DFT results

According to r2SCAN, AuCrSe2 (R-3m) has an average Bader charge of Au of 0.07 e, an average Bader charge of Cr of 1.27 e and an average Bader charge of Se of -0.67 e.
At the r2SCAN level, Na5Nd4Ge4O16F (I-4) shows an average Bader charge of Na of 0.89 e, an average Bader charge of Nd of 2.26 e, an average Bader charge of Ge of 2.39 e, an average Bader charge of O of -1.39 e and an average Bader charge of F of -0.85 e.
According to r2SCAN, La2Mg4IrAu (Amm2) has an average Bader charge of La of 1.22 e, an average Bader charge of Mg of 1.02 e, an average Bader charge of Ir of -3.64 e and an average Bader charge of Au of -2.88 e.
According to r2SCAN+rVV10, Ba2MgIn2Sb4 (C2/m) has an average Bader charge of Ba of 1.29 e, an average Bader charge of Mg of 1.51 e, an average Bader charge of In of 0.26 e and an average Bader charge of Sb of -1.15 e.
According to r2SCAN+U, CsLiCeCl5 (C2/c) has an average Bader charge of Cs of 0.89 e, an average Bader charge of Li of 0.91 e, an average Bader charge of Ce of 2.11 e and an average Bader charge of Cl of -0.78 e.
According to r2SCAN, Ac2AgAu3 (Pmm2) has an average Bader charge of Ac of 1.79 e, an average Bader charge of Ag of -0.54 e and an average Bader charge of Au of -1.01 e.
According to r2SCAN+rVV10, (NH4)2SnP4O13 (P-1) has an average Bader charge of N of -1.17 e, an average Bader charge of H of 0.51 e, an average Bader charge of Sn of 2.73 e, an average Bader charge of P of 3.87 e and an average Bader charge of O of -1.53 e.
At the r2SCAN level, CaSc3Al8 (R3m) shows an average Bader charge of Ca of 1.23 e, an average Bader charge of Sc of 1.36 e and an average Bader charge of Al of -0.66 e.